Computed values

Al6Pd5 (space group Immm) / r²SCAN / formation energy per atom: -0.8 eV atom⁻¹
Hg8Mg7CuO16 (space group C2/m) / r²SCANh / crystallographic density Dx: 8.22 g/cc / energy relative to the most stable decomposition products: 25 meV/atom
Si5O25P6 (space group R-3), (10-11) slab / r²SCAN / surface energy σ: 1.3 J m⁻²
Ti5Ga3Al (space group P63/mcm) / r²SCAN (remark: the magnetic order is undecided) / max. atomic moment: 0.52 μB / Js: 0.00 T / absolute value of the spin polarization at EF: 0.00 % / lowest energy among non-FM spin configurations, referenced to FM: -3 meV per magnetic atom
Sr2LuNbO6 (space group P21/c) / HSE / net magnetic moment μ: 0.0 μB per atom
ordered Ba0.5Ca0.5Ga2O4 (space group Imm2) / r²SCAN+rVV10 / modulus of rigidity (G): 46 GPa / elastic modulus: 118 GPa
PbPd16Si15 (space group Cm) / r²SCAN / mean atomic volume: 15 Å³ per atom
Sc5Se7 (space group P-1) / r²SCAN+rVV10 / mean atomic volume: 23 Å³ per atom